r2SCAN+rVV10 predicts that hydroxylated anatase TiO2(001) (4.7 terminal OH per nm²) with adsorbed HfBr4 (coverage 0.78 × 10¹⁴ cm⁻², molecular state) (remark: not checked against measurements; distant slab atoms move, so it may depend on the cell's size; the real surface's reconstruction is left out) has an adsorption energy (negative if bound) of -1.78 eV.
r2SCAN+rVV10 gives H2S on an initially clean (010) face of NiSi, orthorhombic Pnma cell, shortest axis b (coverage 0.89 × 10¹⁴ cm⁻², molecular state) (remark: the thin slab distorts; the surface is metastable, as it has a lower form; at best metastable, as a reacted form is lower in r2SCAN+rVV10; a bond of the surface opens) a shortest adsorbate–surface S–Ni distance of 2.17 Å and a largest change in S–H bond distance upon adsorption of 0.015 Å.
harmonic transition-state theory on rev-vdW-DF2 gives the reaction SiF* → F* + Si* on Si-terminated C49-TiSi2(021) (axes a < c < b) (remark: this method missed its lab check on barriers; the surface itself rearranges) a log10(k_1/s⁻¹), forward step, T = 200 °C of 0.6, a log10(k_1/s⁻¹), forward step, T = 300 °C of 2.7, a log10(k_1/s⁻¹), forward step, T = 400 °C of 4.2 and a log10 k_b (s⁻¹ per site, unit coverages) at 300 °C of 4.5.
r2SCAN+rVV10 with HSE06 band edges gives a Gd substitutional on B (Gd_B) in h-BN (under the most favourable growth conditions for the dopant, Δμ_Gd = -2.83 eV and Δμ_B = -1.77 eV relative to the elemental phases) (remark: not converged with the cell's size; the guest's 4f shell is frozen; not checked against measurements) an E_form at the VBM (q = 0) of 4.57 eV, an E_form at the VBM (q = -1) of 9.64 eV, an E_form at the VBM (q = -2) of 15.48 eV and a defect formation energy at mid-gap of 4.57 eV.
harmonic transition-state theory on RPBE//rev-vdW-DF2 gives breakdown of Ir(CH2CHCH2)2(CH2CHCH) already adsorbed on iridium (211) into Ir(CH2CHCH2)2* and CH2CHCH* a log10(k_1/s⁻¹), forward step, T = 200 °C of 11.6, a log10(k_1/s⁻¹), forward step, T = 300 °C of 11.9, a log10(k_1/s⁻¹), forward step, T = 400 °C of 12.1 and a log10 k_b (s⁻¹ per site, unit coverages) at 300 °C of 2.4.
r²SCAN gives a Mg substitutional on B (Mg_B) in zincblende BP (space group F-43m, cubic) (charge state -1) a Mg–P distance to the 4 nearest P neighbors of 2.27 Å and a harmonic magnesium–phosphorus stretch constant for the 4 closest phosphorus atoms of 12.2 eV/Å².
r2SCAN + SOC gives β-brass (CuZn) (remark: not checked against measurements) a product of bulk resistivity and electron mean free path, ρ₀λ, for constant mean free path of 7.12 ×10⁻¹⁶ Ω m².
optB88-vdW//r2SCAN+rVV10 predicts that the reaction [C2H3O2]* + MoCl5 → Cl* + [C2H3O2]MoCl4* at a full inhibitor layer of acetic acid (bound by AcOH + OH* → C2H3O2* + H2O; 3.9 per nm²), less one molecule per cell, on amorphous Ta2O5 with 4.7×10¹⁴ OH/cm² (1.27 nm² surface unit cell) (remark: not checked against measurements; in the adsorbed product the ligand only bridges to the surface; one patch of a glass that a learned potential made; other bonds change too; the slab has a lower form) has an E(adsorbed products) − E(separated reactants) of -1.58 eV.
r2SCAN + Boltzmann transport with electron-phonon scattering gives LiIrGa2 (space group Fm-3m) (remark: this method missed its lab check on Hall coefficients for a constant mean free path) an ordinary Hall effect (OHE) coefficient at 295 K (weak field, negative for electrons) of 1.26 ×10⁻¹⁰ m³/C and a phonon-limited μ_H(295 K) of 7.2 cm2/V·s.
r2SCAN + Boltzmann transport with a constant relaxation time gives the Sr-Au compound SrAu5 (space group P6/mmm, hexagonal) (r²SCAN geometry) (remark: this method missed its lab check on Hall coefficients for a constant mean free path) an ordinary Hall effect (OHE) coefficient in a weak a-axis magnetic field at 295 K (negative for electrons) of -0.276 ×10⁻¹⁰ m³/C, a 295 K low-field ordinary Hall coefficient (B along c, electrons negative, holes positive) of -1.92 ×10⁻¹⁰ m³/C and a direction-averaged ordinary low-field Hall coefficient R_H at 295 K (negative for electrons) of -0.824 ×10⁻¹⁰ m³/C.
LAK on r2SCAN geometries gives an In atom (bonded to 5 O; to 4 O without the defect; 2.75 Å from the defect) at interstitial H (charge -1; as a hydroxyl; nearest metals Zn at 2.7 Å, In at 2.8 Å, Ga at 2.8 Å, In at 3.0 Å and Zn at 3.1 Å) in amorphous InGaZnO4 of low density (5.24 g/cm³) (remark: such values missed their lab check, which had only other elements; a learned potential made the glass; metals trap two of the electrons, and in HSE06 such forms are almost never as stable as charge +1; includes a lasting rearrangement of the glass) a ¹¹⁵In NQCC (C_Q) of -137 MHz.
HSE predicts that scandium platinum germanide (ScPtGe) (space group Pnma, orthorhombic) (DFT-r2SCAN optimised structure, b_0 < a_0 < c_0) has a ballistic conductance per unit area across the (111) plane of 0.473 ×10¹⁵ S/m².
PBE0-D3(BJ) on r2SCAN+rVV10 geometries predicts that one HF molecule in densified amorphous SiO2 (at one cell's bottleneck, in a ring of 10 Si and 10 O atoms, centred 2.1 Å from the nearest atom of the undisturbed glass, closest contact H to O 1.61 Å) (remark: not checked against measurements; the glass is a bond-switching model) has an E_a for permeation (highest transition state on the easiest route through the glass vs. the free gas) of 0.37 eV and a diffusion barrier (highest point on the lowest-barrier path through the glass, relative to the lowest-energy site) of 0.78 eV.
B3LYP-D4/C-PCM gives the TS1 structure for attack of HCl on Si(GeH3)(OH)2-GeH3 (a molecular model of SiGe) leading to Si–Ge cleavage in water (3 further explicit waters, etchant at 1 mol/L, its parts already together, direct path with no adduct; at this point: Si-Cl forms and Si-Ge breaks) a Si–Ge distance to the leaving group of 3.127 Å, an abs(ν_imag) of 92 cm^-1, a silicon–chlorine separation along the forming bond of 2.155 Å and an attack angle relative to the bond to the leaving group of 174 degrees.
r²SCAN predicts that the rock-salt MgO Σ17 (530)[001] symmetric tilt grain boundary (remark: not checked against measurements) has a bulk W_sep on the GB planes of 3.98 J/m^2.
r2SCAN+rVV10 predicts that fluorinated α-Al2O3(0001), with 15.3 bridging F per nm², after adsorbing 5.8 HF per nm² (1.37 nm² cell) (remark: a rebuilt layer, which a real surface needn't reach; from a provisional projection) has an avg. ICOHP(O–Al) before modification (intact back bonds, lifted surface O bound to 2 added H) of -4.21 eV and a mean ICOHP per surviving O–Al back bond on the modified surface (lifted surface O bonded to 2 of the added H atoms) of -5.41 eV.